{"compound": "bare β-Si3N4(10-10)", "system": "recoil ejection of Si from the surface, kick along the outward normal to the Si atom, which has 3 Si-N bonds to the surface and lies 0.08 Å below the highest atom, 1.32 nm² cell at 0 K", "method": "r²SCAN", "average Si-N bond length to the surface before the kick [angstrom]": 1.64, "Bader effective charge of the struck silicon atom before momentum transfer [e]": 2.96, "mean Bader charge ⟨q_N⟩ of its bonding partners before the recoil [e]": -2.28}